Calculated properties

NbCoNiAl (F-43m) by HSE06 hybrid DFT (remark: doubtful) -> cell volume per atom 13.4 Å³ per atom
CdZn2BeS4 (P-42m) by MACE-MPA-0 (machine-learned potential) -> cell volume per atom 19.9 Å³ per atom
ZnLiCsS2 (I-4m2) by PET-OMAD-S (machine-learned potential) -> cell volume per atom 22.1 Å³ per atom
MnBaSO (P2_1/m), +2% biaxial strain parallel to (010) by DFT (PBEsol) (remark: doubtful: it relaxed to a cell whose proportions differ from the given one's by over 8%) -> cell volume per atom 19.6 Å³ per atom